Calculated properties

Pb4Bi5Te5(141) (Imm2, orthorhombic) by r²SCAN+rVV10 -> surface energy σ 0.40 J/m²
Cs2NbI4F2(110) (I4/mmm, tetragonal) by r²SCAN+rVV10 (remark: perhaps lowered by a distortion) -> surface energy σ 0.19 J/m²
MgSc8(SH)6Se2S8(001) (C2, monoclinic) by DFT (r2SCAN) -> surface energy σ 0.40 J/m²
SnSi9(101) (I-4, tetragonal) by DFT (r2SCAN) (remark: may be polar) -> surface energy σ 1.45 J/m²
OsSeS(221) (P213, cubic) by DFT (r2SCAN) -> surface energy σ 1.56 J/m²
Lu27In7ZrN35(10-12) (P3, trigonal) by DFT (r2SCAN) -> surface energy σ 1.76 J/m²
CsHfReN4 (P63), (21-30) surface by r²SCAN+rVV10 (remark: perhaps lowered by a distortion) -> surface energy σ 1.23 J/m²
BiTeSe4 (P2/m), (11-1) surface by optB86b-vdW -> surface energy σ 0.37 J/m²